DFT results

| Crystal | Symmetry | Functional | Result |
|---|---|---|---|
| Co1 Ir1 | No. 141 | r²SCAN | interband ε2 (3 eV) 20; interband ε2 (5 eV) 6.7 |
| Ge4 La2 Ni1 Pd3 | No. 115 | r²SCAN | interband ε2 (0.5 eV) 68; interband ε2 (0.75 eV) 41; interband ε2 (1 eV) 26; interband ε2 (1.25 eV) 21; interband ε2 (1.5 eV) 15; interband ε2 (2 eV) 13 |
| LaNiCuSn2 | P4/nmm | r²SCAN | interband ε2 (0.5 eV) 71; interband ε2 (0.75 eV) 32; interband ε2 (1 eV) 20; interband ε2 (1.25 eV) 24; interband ε2 (1.5 eV) 22; interband ε2 (2 eV) 15 |
| Cr2 Si2 Tm1 | No. 139 | r²SCAN | interband ε2 (0.5 eV) 8.1; interband ε2 (0.75 eV) 28; interband ε2 (1 eV) 25; interband ε2 (1.25 eV) 18; interband ε2 (1.5 eV) 12; interband ε2 (2 eV) 28 |
| L12 Cu<sub>3</sub>Al | - | r²SCAN | interband ε2 (3 eV) 12; interband ε2 (5 eV) 6.8 |
| Ba1 Ir1 Rh1 Si2 | No. 119 | r²SCAN | interband ε2 (0.5 eV) 22; interband ε2 (0.75 eV) 22; interband ε2 (1 eV) 18; interband ε2 (1.25 eV) 19; interband ε2 (1.5 eV) 22; interband ε2 (2 eV) 12 |
| Sc4NiRh3 | P4/mmm | r²SCAN | interband ε2 (0.5 eV) 84; interband ε2 (0.75 eV) 49; interband ε2 (1 eV) 29; interband ε2 (1.25 eV) 21; interband ε2 (1.5 eV) 14; interband ε2 (2 eV) 9.0 |
| Hf1 Ir4 Mg1 Zn2 | No. 123 | r²SCAN | interband ε2 (0.5 eV) 34; interband ε2 (0.75 eV) 25; interband ε2 (1 eV) 15; interband ε2 (1.25 eV) 15; interband ε2 (1.5 eV) 16; interband ε2 (2 eV) 18 |
| Ge6 Pt4 Sc5 | No. 71 | r²SCAN | interband ε2 (3 eV) 17; interband ε2 (5 eV) 9.7 |
| As1 La1 N1 Zn1 | No. 160 | r²SCAN | interband ε2 (3 eV) 0.14; interband ε2 (5 eV) 13 |
| Ir1 Rh4 Zn1 | No. 47 | r²SCAN | interband ε2 (0.5 eV) 191; interband ε2 (0.75 eV) 119; interband ε2 (1 eV) 101; interband ε2 (1.25 eV) 75; interband ε2 (1.5 eV) 56; interband ε2 (2 eV) 30 |
| C2 Sb1 Te1 Zr4 | No. 187 | r²SCAN | interband ε2 (0.5 eV) 43; interband ε2 (0.75 eV) 45; interband ε2 (1 eV) 33; interband ε2 (1.25 eV) 26; interband ε2 (1.5 eV) 23; interband ε2 (2 eV) 13 |
| Fe1 V5 | No. 65 | r²SCAN | interband ε2 (0.5 eV) 83; interband ε2 (0.75 eV) 48; interband ε2 (1 eV) 43; interband ε2 (1.25 eV) 44; interband ε2 (1.5 eV) 42; interband ε2 (2 eV) 33 |
| LaYCu4 | Immm | r²SCAN | interband ε2 (3 eV) 10; interband ε2 (5 eV) 4.6 |
| Ba2Nb5O9 | P4/mmm | r²SCAN | interband ε2 (0.5 eV) 1.9; interband ε2 (0.75 eV) 9.2; interband ε2 (1 eV) 13; interband ε2 (1.25 eV) 11; interband ε2 (1.5 eV) 12; interband ε2 (2 eV) 8.1 |
| Ag6 Ca1 In6 | No. 71 | r²SCAN | interband ε2 (3 eV) 9.5; interband ε2 (5 eV) 3.2 |
| Al10 Hf1 Ru2 | No. 63 | r²SCAN | interband ε2 (0.5 eV) 53; interband ε2 (0.75 eV) 58; interband ε2 (1 eV) 45; interband ε2 (1.25 eV) 32; interband ε2 (1.5 eV) 28; interband ε2 (2 eV) 26 |
| Al6 Hf1 Sc2 | No. 191 | r²SCAN | interband ε2 (0.5 eV) 33; interband ε2 (0.75 eV) 31; interband ε2 (1 eV) 27; interband ε2 (1.25 eV) 26; interband ε2 (1.5 eV) 23; interband ε2 (2 eV) 18 |
| Mg2 Sc1 Y1 | No. 225 | r²SCAN | interband ε2 (3 eV) 7.9; interband ε2 (5 eV) 7.7 |
| Ge3 La8 P1 Te4 | No. 166 | r2SCAN+rVV10 | interband ε2 (0.5 eV) 0.50; interband ε2 (0.75 eV) 2.9; interband ε2 (1 eV) 7.6; interband ε2 (1.25 eV) 9.8; interband ε2 (1.5 eV) 9.5; interband ε2 (2 eV) 6.5 |
| Ge1 La1 Rh6 Si3 | No. 187 | r²SCAN | interband ε2 (0.5 eV) 21; interband ε2 (0.75 eV) 36; interband ε2 (1 eV) 28; interband ε2 (1.25 eV) 26; interband ε2 (1.5 eV) 24; interband ε2 (2 eV) 23 |
| Bi1 Pd6 Y12 | No. 204 | r²SCAN | interband ε2 (3 eV) 10; interband ε2 (5 eV) 6.4 |
| ZrTiNi | P4/nmm | r²SCAN | interband ε2 (3 eV) 20; interband ε2 (5 eV) 9.0 |
| Al3 Mg1 Ni1 | No. 11 | r²SCAN | interband ε2 (3 eV) 16; interband ε2 (5 eV) 5.0 |
| Pd7AlP2Te2 | I4/mmm | r²SCAN | interband ε2 (3 eV) 8.7; interband ε2 (5 eV) 4.7 |
| Ag2 Bi4 La1 Y1 | No. 99 | r2SCAN+rVV10 | interband ε2 (3 eV) 17; interband ε2 (5 eV) 6.7 |
| Cu1 Pt2 Si2 Sr1 | No. 164 | r²SCAN | interband ε2 (3 eV) 8.5; interband ε2 (5 eV) 5.9 |
| Cr2 V3 | No. 139 | r²SCAN | interband ε2 (3 eV) 28; interband ε2 (5 eV) 8.9 |
| La2AuAs | Cmcm | r2SCAN+rVV10 | interband ε2 (3 eV) 8.1; interband ε2 (5 eV) 7.7 |
| In1 La2 Rh3 | No. 166 | r²SCAN | interband ε2 (3 eV) 18; interband ε2 (5 eV) 8.4 |
| Ba1 Cd1 Ge1 | No. 194 | r²SCAN | interband ε2 (3 eV) 13; interband ε2 (5 eV) 6.6 |
| In1 Rh1 Ru1 Sn1 | No. 47 | r²SCAN | interband ε2 (0.5 eV) 33; interband ε2 (0.75 eV) 28; interband ε2 (1 eV) 25; interband ε2 (1.25 eV) 21; interband ε2 (1.5 eV) 20; interband ε2 (2 eV) 18 |